Calculated properties

crystal	space group	system	functional	remark	surface energy [J/m2]
CrB-type HfAl	-	(021) slab	r2SCAN meta-GGA	-	1.98
Ti3BO	Pnma, orthorhombic	(301) slab	r2SCAN meta-GGA	-	2.55
Ru2AlSi	Fm-3m, cubic	(210) slab	r2SCAN meta-GGA	-	2.64
Al5GeP4	I-4, tetragonal	(312) slab	DFT (PBEsol)	-	0.84
K2TlBiSe3	P2_13, cubic	(111) slab	r2SCAN+rVV10	-	0.33
Cu6CdAl8ThO24	Pm-3, cubic	(100) slab	r2SCAN meta-GGA	-	1.72
TlBa2F5	Cm, monoclinic	(110) slab	r2SCAN+rVV10	-	0.47
Rb2AgVSe4	Fddd, orthorhombic	(013) slab	r2SCAN+rVV10	-	0.28
Cs3CaSn2Br9	Ima2	(011) surface	r2SCAN+rVV10	-	0.22
CsVTeO6	Ima2, orthorhombic	(011) slab	r2SCAN meta-GGA	may be polar	1.01
LiBi4S7	P-3m1, trigonal	(0001) slab	r2SCAN+rVV10	-	0.15
Hf5Ta2C6O2	P-3m1, trigonal	(0001) slab	r2SCAN meta-GGA	-	0.03
MgCd2TeSe2	Cmc21	(010) surface	r2SCAN+rVV10	-	0.42
Ti2AlN	P63/mmc	(10-11) surface	r2SCAN meta-GGA	-	2.09
ScTi2Mo2Tc2	R-3m, rhombohedral	(10-17) slab	r2SCAN meta-GGA	-	2.46
CsK5B12O20Br2	Pm, monoclinic	(001) slab	r2SCAN meta-GGA	may be polar	0.56
Li5AuO4	C2/m	(010) surface	r2SCAN meta-GGA	-	0.65
CsErS2	R-3m, rhombohedral	(10-17) slab	r2SCAN meta-GGA	-	0.41
Ca3V2O8 (tricalcium divanadate)	C2/m, monoclinic	(31-1) slab	r2SCAN meta-GGA	-	0.74
Sc2AlC MAX phase	-	(20-21) slab	DFT (PBEsol)	-	1.22
Bi4SbS7	Cm	(001) surface	r2SCAN+rVV10	-	0.30
Ti9GeAs8	P-6m2, hexagonal	(10-10) slab	r2SCAN+rVV10	-	1.52
BaMgO2	P3_121, trigonal	(02-21) slab	r2SCAN meta-GGA	-	1.10
HfMoC2	P63/mmc	(10-11) surface	r2SCAN meta-GGA	-	2.96